{"formula": "PdCs2F3Br", "sg": "Amm2, #38", "xc": "r²SCAN", "remark": "doubtful", "orientationally averaged effective hole mass (harmonic average) [mₑ]": 3.749}
{"formula": "Zr2SrBaO6", "sg": "Pmma, #51", "case": "Pmma order with 67% unlike pairs", "xc": "r²SCAN", "remark": "doubtful", "orientationally averaged effective hole mass (harmonic average) [mₑ]": 4.375}
{"formula": "MgNa2SnS4", "sg": "P-42m", "xc": "LDA", "remark": "doubtful", "orientationally averaged effective hole mass (harmonic average) [mₑ]": 1.731}
{"formula": "ScNbO4 (scandium niobate)", "sg": "Cmmm, #65", "case": "+1.6% uniaxial strain along [100]", "xc": "r²SCAN", "orientationally averaged effective hole mass (harmonic average) [mₑ]": 2.175, "total energy per atom referenced to zero strain [meV per atom]": 3.866, "uniaxial stress (+ tensile, − compressive) [GPa]": 6.841}
{"formula": "AlGeTe3", "sg": "P-31m, #162", "xc": "r²SCAN+D3(BJ)", "remark": "doubtful", "orientationally averaged effective hole mass (harmonic average) [mₑ]": 0.319}
{"formula": "C5H8Se3", "sg": "C2/c, #15", "xc": "optB88-vdW", "orientationally averaged effective hole mass (harmonic average) [mₑ]": 2.220}
{"formula": "C3H3IO2", "sg": "Cmce, #64", "case": "at 1.5 GPa", "xc": "HSE06+D3(BJ)", "remark": "doubtful", "orientationally averaged effective hole mass (harmonic average) [mₑ]": 2.901}
{"formula": "Tl3WO3F3", "sg": "R3", "case": "at 4 GPa", "xc": "PBEsol", "orientationally averaged effective hole mass (harmonic average) [mₑ]": 1.658}
{"formula": "Al2YIn2N5", "sg": "I-4m2, #119", "xc": "PBEsol", "orientationally averaged effective hole mass (harmonic average) [mₑ]": 0.749}
{"formula": "Zr2ZnMgP4O16", "sg": "C2/m, #12", "xc": "PBEsol", "remark": "doubtful", "orientationally averaged effective hole mass (harmonic average) [mₑ]": 3.505}
{"formula": "AlInCu2O4", "sg": "P2/m, #10", "case": "at 3 GPa", "xc": "PBEsol", "orientationally averaged effective hole mass (harmonic average) [mₑ]": 1.104}
{"formula": "HfGa2MgO6", "sg": "R3, #146", "xc": "PBEsol", "remark": "doubtful", "orientationally averaged effective hole mass (harmonic average) [mₑ]": 2.287}
{"formula": "Bi2WO6", "sg": "Aea2", "case": "-3% biaxial strain in the (001) plane", "xc": "HSE06", "remark": "doubtful", "orientationally averaged effective hole mass (harmonic average) [mₑ]": 3.463}
{"formula": "TiCa2O3F2", "sg": "P4/nmm, #129", "case": "on the lattice of Sr2TiO3F2", "xc": "r²SCAN", "orientationally averaged effective hole mass (harmonic average) [mₑ]": 1.475}
{"formula": "Ti4SrBa5O14", "sg": "Amm2, #38", "xc": "r²SCAN", "remark": "doubtful", "orientationally averaged effective hole mass (harmonic average) [mₑ]": 1.432}
{"formula": "SiGe4C3", "sg": "I-42m, #121", "case": "+1.5% biaxial strain in the (100) plane", "xc": "PBEsol", "remark": "doubtful: the gap is so narrow that the bands may be inverted", "orientationally averaged effective hole mass (harmonic average) [mₑ]": 0.230}
{"formula": "Co7Na4O16", "sg": "P21, #4", "xc": "HSE06", "remark": "doubtful", "orientationally averaged effective hole mass (harmonic average) [mₑ]": 8.581}
{"formula": "cubic potassium fluorosilicate", "xc": "r²SCAN", "remark": "doubtful", "orientationally averaged effective hole mass (harmonic average) [mₑ]": 5.383}
{"formula": "HgRb2Cs2Sb2", "sg": "R-3m, #166", "case": "+1% biaxial strain in the (0001) plane", "xc": "PBEsol+D3", "orientationally averaged effective hole mass (harmonic average) [mₑ]": 1.171}
{"formula": "W3S2Se4", "sg": "P3m1, #156", "case": "+1.5% uniaxial strain along [11-20], other dimensions held", "xc": "r²SCAN+rVV10", "orientationally averaged effective hole mass (harmonic average) [mₑ]": 0.850, "total energy per atom referenced to zero strain [meV per atom]": 2.863, "uniaxial stress (+ tensile, − compressive) [GPa]": 2.905}
{"formula": "Sr2Ge3O8", "sg": "C2/m, #12", "xc": "HSE06", "remark": "doubtful", "orientationally averaged effective hole mass (harmonic average) [mₑ]": 2.757}
{"formula": "TiZr3O8", "sg": "P-43m, #215", "case": "at 5 GPa", "xc": "TM", "orientationally averaged effective hole mass (harmonic average) [mₑ]": 2.279}
{"formula": "GeSb4S7", "sg": "P-3m1", "case": "+1.5% biaxial strain in the (0001) plane", "xc": "GLLB-SC", "remark": "doubtful", "orientationally averaged effective hole mass (harmonic average) [mₑ]": 0.446}
{"formula": "ZnMg3Se2Te2", "sg": "Pmm2, #25", "xc": "PBEsol", "remark": "doubtful", "orientationally averaged effective hole mass (harmonic average) [mₑ]": 0.369}